First-principles data

Within PBE, WMoN2 (P-3m1) (-1.5% uniaxial strain along [1-100]) is found to have a density of electronic states g(E) within roughly 0.2 eV on either side of the Fermi level of 0.457 states/eV per atom, an average v_F of 7.155 10⁵ m/s, a strain energy of 3.585 meV/atom and an applied uniaxial stress (σ > 0 for tension) of -7.664 GPa.